Computed values

## cleavage of the Si–O bond by aqueous HF2⁻ in the Si(OSiH3)F2-OSiH3 cluster model of SiO2, etchant conc. 1 M, 3 added explicit waters, 2nd alternate to the lowest path located, associative type
ωB97M-V/C-PCM//B3LYP-D4 results
remark: this method missed its lab check
ΔG‡ at 25 °C (maximum rise in G from the reactants or any prior minimum): 32.2 kJ/mol

## the aqueous cleavage of the Si-Br bond of Si(SiH3)3-Br (a cluster model of silicon after a halogen's etch) by F⁻, 3 further explicit waters, etchant at 1 mol/L, associative path
ωB97M-V/C-PCM//B3LYP-D4 results
remark: this method missed its lab check; rough, as its top isn't a saddle
ΔG‡ at 25 °C (maximum rise in G from the reactants or any prior minimum): 44.3 kJ/mol
lg(k/s⁻¹) per bond from Eyring theory at 25 °C and c(etchant) = 1 mol/L: 5.0

## aqueous cleavage of the Si-O bond of Si(OH)2-O in the ring Si(OH)2O(SiH2O)2 (a cluster model of strained SiO2) by acid hydrolysis with H3O⁺, 3 added explicit waters, c(etchant) = 1 mol/L, along the associative path
ωB97M-V/C-PCM//B3LYP-D4 results
remark: this method missed its lab check; probably too high, as the hydronium must stay beside the bond
ΔG‡ at 25 °C (maximum rise in G from the reactants or any prior minimum): 93.8 kJ/mol
lg(k/s⁻¹) per bond from Eyring theory at 25 °C and c(etchant) = 1 mol/L: -3.6

## aqueous-phase Ge–H bond breaking induced by OH⁻ in the GeH(SiH3)F–H cluster representing SiGe, 3 added explicit waters, c(etchant) = 1 mol/L, along the associative path
LC-ωPBE-D3(BJ)/SMD//B3LYP-D4 results
remark: this method missed its lab check; ωB97M-V's barriers for Ge and SiGe are far above those from measured etch rates
ΔG‡ at 25 °C (maximum rise in G from the reactants or any prior minimum): 101.7 kJ/mol
lg(k/s⁻¹) per bond from Eyring theory at 25 °C and c(etchant) = 1 mol/L: -5.0

## the aqueous oxidation of the Ge-Ge bond of Ge(GeH3)3-GeH3 (a cluster model of germanium) by HO2⁻, 3 further explicit waters, etchant at 1 mol/L, multistep oxidation
r2SCAN-D4/SMD//B3LYP-D4 results
remark: this method missed its lab check; ωB97M-V's barriers for Ge and SiGe are far above those from measured etch rates
ΔG‡ at 25 °C (maximum rise in G from the reactants or any prior minimum): 79.3 kJ/mol
lg(k/s⁻¹) per bond from Eyring theory at 25 °C and c(etchant) = 1 mol/L: -1.1

## aqueous cleavage of the Ge-Ge bond of Ge(OGeH3)3-GeH3 (a cluster model of germanium under its native oxide) by OH⁻, 3 added explicit waters, c(etchant) = 1 mol/L, along the associative path
r2SCAN-D4/SMD//B3LYP-D4 results
remark: this method missed its lab check; ωB97M-V's barriers for Ge and SiGe are far above those from measured etch rates
ΔG‡ at 25 °C (maximum rise in G from the reactants or any prior minimum): 71.8 kJ/mol
lg(k/s⁻¹) per bond from Eyring theory at 25 °C and c(etchant) = 1 mol/L: 0.2

## the aqueous cleavage of the Si-O bond of Si(CH3)(OH)2-OSi(OH)3 (a cluster model of a low-k organosilicate) by H3PO4, 3 further explicit waters, etchant at 1 mol/L, associative path
ωB97M-V/C-PCM//B3LYP-D4 results
remark: this method missed its lab check
ΔG‡ at 25 °C (maximum rise in G from the reactants or any prior minimum): 89.0 kJ/mol
lg(k/s⁻¹) per bond from Eyring theory at 25 °C and c(etchant) = 1 mol/L: -2.8

## F⁻-induced Si–O bond scission in the SiO2 model cluster Si(OSiH3)F2-OSiH3 in water, 3 added explicit waters, c(etchant) = 1 mol/L, along the associative path
ωB97M-V/C-PCM//B3LYP-D4 results
remark: this method missed its lab check
ΔG‡ at 25 °C (maximum rise in G from the reactants or any prior minimum): 61.2 kJ/mol
lg(k/s⁻¹) per bond from Eyring theory at 25 °C and c(etchant) = 1 mol/L: 2.1

## aqueous oxidation of the Si-Si bond of Si(SiH3)2(OH)-SiH3 (a cluster model of silicon) by H2O2 with F⁻, 3 further explicit waters, etchant at 1 mol/L, its parts already together, an alternative to the lowest path found, multistep oxidation
r2SCAN-D4/SMD//B3LYP-D4 results
remark: this method missed its lab check
ΔG‡ at 25 °C (maximum rise in G from the reactants or any prior minimum): 54.8 kJ/mol

## aqueous cleavage of the Si-N bond of SiCl(OH)2-NHSiH3 (a cluster model of nitride with leftover Cl) by water, associative reaction in pure water with 3 more waters included explicitly
DLPNO-CCSD(T)/CBS//B3LYP-D4 plus ωB97M-V/SMD solvation results
remark: this method missed its lab check; ωB97M-V's Si-N barriers are far below those from measured etch rates
ΔG‡ at 25 °C (maximum rise in G from the reactants or any prior minimum): 66.6 kJ/mol
base-10 logarithm of the per-bond Eyring rate (s⁻¹) in neat water at 25 °C: 1.1

## aqueous Si-Si bond oxidation with H2O2 as the oxidant in the SiH(GeH3)(SiH3)-SiH3 cluster used to model SiGe, extra explicit H2O: 3, etchant: 1 M, path: alternative to the lowest found, mechanism: one-step oxidation
r2SCAN-D4/SMD//B3LYP-D4 results
remark: this method missed its lab check
ΔG‡ at 25 °C (maximum rise in G from the reactants or any prior minimum): 89.2 kJ/mol

## aqueous cleavage of the Si-O bond of Si(OH)2-O in the ring Si(OH)2O(SiH2O)4 (a cluster model of SiO2) by water (helped by H3PO4), etchant conc. 1 M, 3 added explicit waters, 2nd alternate to the lowest path located, associative type
ωB97M-V/C-PCM//B3LYP-D4 results
remark: this method missed its lab check
ΔG‡ at 25 °C (maximum rise in G from the reactants or any prior minimum): 100.3 kJ/mol

## aqueous cleavage of the Si-H bond of Si(NH2)3-H (a cluster model of hydrogen-rich nitride or polysilazane) by OH⁻, extra explicit waters: 3, etchant: 1 M, mechanism: associative, path: alternative to the lowest found
r2SCAN-D4/SMD//B3LYP-D4 results
remark: this method missed its lab check
ΔG‡ at 25 °C (maximum rise in G from the reactants or any prior minimum): 55.2 kJ/mol

## the aqueous oxidation of the Si-Sb bond of SiH2(OH)-SbH2 (a cluster model of antimony-doped silicon) by HO2⁻, 3 further explicit waters, etchant at 1 mol/L, multistep oxidation
PBE0-D3(BJ)/SMD//B3LYP-D4 results
remark: this method missed its lab check
ΔG‡ at 25 °C (maximum rise in G from the reactants or any prior minimum): 40.2 kJ/mol
lg(k/s⁻¹) per bond from Eyring theory at 25 °C and c(etchant) = 1 mol/L: 5.8

## H3PO4-facilitated splitting of the Si–N linkage of SiF3-N(SiH3)2 (a molecular model of silicon nitride) by water in aqueous media, extra explicit waters: 3, etchant: 1 M, mechanism: associative, path: alternative to the lowest found
r2SCAN-D4/SMD//B3LYP-D4 results
remark: this method missed its lab check; ωB97M-V's Si-N barriers are far below those from measured etch rates
ΔG‡ at 25 °C (maximum rise in G from the reactants or any prior minimum): 41.0 kJ/mol

## the aqueous cleavage of the Si-F bond of Si(SiH3)3-F (a cluster model of silicon after a halogen's etch) by water (helped by NH4⁺), 3 further explicit waters, etchant at 1 mol/L, direct path with no adduct
ωB97M-V/C-PCM//B3LYP-D4 results
remark: this method missed its lab check
ΔG‡ at 25 °C (maximum rise in G from the reactants or any prior minimum): 96.4 kJ/mol
lg(k/s⁻¹) per bond from Eyring theory at 25 °C and c(etchant) = 1 mol/L: -4.1

## Si–Si bond scission by OH⁻ in water for the silicon model cluster Si(OH)3–SiH3, 2 added explicit waters, c(etchant) = 1 mol/L, along the associative path
DLPNO-CCSD(T)/CBS//B3LYP-D4 plus ωB97M-V/SMD solvation results
remark: this method missed its lab check
ΔG‡ at 25 °C (maximum rise in G from the reactants or any prior minimum): 51.3 kJ/mol
lg(k/s⁻¹) per bond from Eyring theory at 25 °C and c(etchant) = 1 mol/L: 3.8

## aqueous reaction between the HF2⁻ anion and SiH3-Br that breaks the Si–Br bond, extra explicit waters: 3, etchant: 1 M, mechanism: associative, path: alternative to the lowest found
ωB97M-V/SMD//B3LYP-D4 results
remark: this method missed its lab check; rough, as a constrained structure stands in for a saddle
ΔG‡ at 25 °C (maximum rise in G from the reactants or any prior minimum): 32.0 kJ/mol

## HF-induced Si–H bond breaking in the SiGe model cluster SiH(GeH3)2–H in water, 3 added explicit waters, c(etchant) = 1 mol/L, along the associative path
r2SCAN-D4/SMD//B3LYP-D4 results
remark: this method missed its lab check
ΔG‡ at 25 °C (maximum rise in G from the reactants or any prior minimum): 72.7 kJ/mol
lg(k/s⁻¹) per bond from Eyring theory at 25 °C and c(etchant) = 1 mol/L: 0.1

## the aqueous oxidation of the Si-Si bond of Si(OSiH3)(SiH3)(OH)-SiH3 (a cluster model of silicon with oxygen) by HO2⁻, 3 further explicit waters, etchant at 1 mol/L, multistep oxidation
ωB97M-V/SMD//B3LYP-D4 results
remark: this method missed its lab check
ΔG‡ at 25 °C (maximum rise in G from the reactants or any prior minimum): 29.3 kJ/mol
lg(k/s⁻¹) per bond from Eyring theory at 25 °C and c(etchant) = 1 mol/L: 7.7

## aqueous oxidation of the Si-Sb bond of SiH2(OH)-SbH2 (a cluster model of antimony-doped silicon) by H2O2, extra explicit H2O: 3, etchant: 1 M, path: alternative to the lowest found, mechanism: one-step oxidation
ωB97M-V/SMD//B3LYP-D4 results
remark: this method missed its lab check
ΔG‡ at 25 °C (maximum rise in G from the reactants or any prior minimum): 99.8 kJ/mol

## Al(OH)2(H2O)-OSi(OH)3 + HF2⁻ reaction in water (Al–O bond breaking, Al silicate cluster model), 3 additional explicit waters, etchant concentration 1 mol/L, via initial coordination of the entering group to the metal
ωB97M-V/C-PCM//B3LYP-D4 results
remark: this method missed its lab check; the metal has fewer neighbors than in many solids, so may react far more easily than its film; the metal may hold too few waters; ωB97M-V's barriers on metals are below measured ones; forms with a further bridge, which can be much lower, were left out
ΔG‡ at 25 °C (maximum rise in G from the reactants or any prior minimum): 66.7 kJ/mol
lg(k/s⁻¹) per bond from Eyring theory at 25 °C and c(etchant) = 1 mol/L: 1.1

## Si-Si bond cleavage in Si(SiH3)2(OH)-SiH3 (a cluster model of silicon) by HF in aqueous solution, extra explicit waters: 4, etchant: 1 M, mechanism: associative, path: alternative to the lowest found
LC-ωPBE-D3(BJ)/SMD//B3LYP-D4 results
remark: this method missed its lab check
ΔG‡ at 25 °C (maximum rise in G from the reactants or any prior minimum): 110.0 kJ/mol

## Ge-Ge bond oxidation by ClO⁻ in water (Ge cluster model GeH2(GeH3)-GeH3), 3 extra explicit waters, c(etchant) = 1 mol/L, oxidation in one step
ωB97M-V/SMD//B3LYP-D4 results
remark: this method missed its lab check; ωB97M-V's barriers for Ge and SiGe are far above those from measured etch rates
ΔG‡ at 25 °C (maximum rise in G from the reactants or any prior minimum): 129.1 kJ/mol
lg(k/s⁻¹) per bond from Eyring theory at 25 °C and c(etchant) = 1 mol/L: -9.8
log10 of the dilute-limit bimolecular TST rate constant per bond in M⁻¹ s⁻¹ at 25 °C: -9.8